Calculated properties

[rev-vdW-DF2] PdPtIn2F12 (C2/m) (remark: doubtful: the cell and its end members may not have kept one structure): alloy formation enthalpy from the C2/m parent compounds PtInF6 and PdInF6 = -21.09 meV per atom